Calculated properties

An In atom (neighbours O at 2.15, 2.17, 2.20, 2.21, 2.35 and 2.55 Å; H at 2.33 Å; nearest metal Ga at 3.07 Å; 2.15 Å from the defect) at an O vacancy holding one H (charge 0; as H on metal; the missing O was bonded to 1 In and 3 Zn; nearest metals Zn at 1.8 Å, Zn at 1.9 Å, In at 2.1 Å, Zn at 2.3 Å and Zn at 3.4 Å) in amorphous InGaZnO$_4$ with a low mass density of 4.75 g cm⁻³ was studied in HSE06 on r²SCAN geometries (remark: a learned potential made the glass; this form is never the stable one in HSE06), where its s-projected atomic spin population (PAW sphere) equals 0.003 electrons, its p-projected spin density integrated over the atomic PAW sphere equals 0.001 electrons and its d-projected spin population within the atomic PAW sphere equals 0.001 electrons.